Simulation summary

When Li2SiSSe2 (Imm2, #44) is calculated with PBEsol, the orientationally averaged effective hole mass (harmonic average) is 0.710 mₑ.
We ran TASK on ZnCdMg2O4 (R3m, #160) and found that its orientationally averaged effective hole mass (harmonic average) is 1.218 mₑ.
We ran AK13 on Mg5SSe4 (Immm, #71) and found that its orientationally averaged effective hole mass (harmonic average) is 0.733 mₑ.
We ran PBEsol on ScGa2AlN4 (I-4) and found that its orientationally averaged effective hole mass (harmonic average) is 2.631 mₑ, its VRH shear modulus G is 73.86 GPa, its Hill Young's modulus E_H is 194.7 GPa, its elastic tensor component C11 is 235.9 GPa and its elastic tensor component C12 is 146.2 GPa.
When AlGeSe (R-3m, #166) is calculated with LDA, the orientationally averaged effective hole mass (harmonic average) is 0.167 mₑ.
When SnBi2ZnO6 (R3, #146) is calculated with PBEsol, the orientationally averaged effective hole mass (harmonic average) is 2.055 mₑ, the VRH shear modulus G is 29.43 GPa, the Hill Young's modulus E_H is 80.45 GPa, the elastic tensor component C11 is 192.4 GPa and the elastic tensor component C12 is 124.1 GPa.
We ran N12 on Mg2Na2AsSb (P4mm, #99) and found that its orientationally averaged effective hole mass (harmonic average) is 0.398 mₑ, its VRH shear modulus G is 20.47 GPa, its Hill Young's modulus E_H is 50.80 GPa, its elastic tensor component C11 is 75.49 GPa and its elastic tensor component C12 is 9.24 GPa.
When Zn3Mg3S2Se2Te2 (C2, #5) is calculated with r2SCAN+SOC, the orientationally averaged effective hole mass (harmonic average) is 0.393 mₑ and the mixing enthalpy with respect to Imm2 Mg3SSeTe and Imm2 Zn3SSeTe is -11.85 meV per atom.
When HgSr2O3 (R-3m, #166) is calculated with SCAN+rVV10, the orientationally averaged effective hole mass (harmonic average) is 1.287 mₑ.
We ran r²SCAN on GaIn2P3 (R3, #146) and found that its orientationally averaged effective hole mass (harmonic average) is 0.231 mₑ.
We ran HISS+SOC on Hg4S3Te (Pmn21) and found that its orientationally averaged effective hole mass (harmonic average) is 0.146 mₑ.
We ran WC on Al5GaP5As (Cm, #8) and found that its orientationally averaged effective hole mass (harmonic average) is 0.329 mₑ.
When Au3N (Pm-3m, #221) is calculated with r²SCAN, the orientationally averaged effective hole mass (harmonic average) is 0.199 mₑ.
We ran r2SCAN+D3(BJ) on ZrSrBa5O8 (Immm, #71) and found that its orientationally averaged effective hole mass (harmonic average) is 0.974 mₑ, its highest Γ-point phonon frequency of the simulation cell is 552.2 cm-1 and its mixing enthalpy with respect to Fm-3m Sr6ZrO8 and Fm-3m Ba6ZrO8 is 12.49 meV per atom.
When Cs5ClI4 (Immm) is calculated with PBEsol (remark: doubtful), the orientationally averaged effective hole mass (harmonic average) is 1.299 mₑ.
When TiHfPb2O6 (Imm2, #44) is calculated with MS0, the orientationally averaged effective hole mass (harmonic average) is 1.216 mₑ.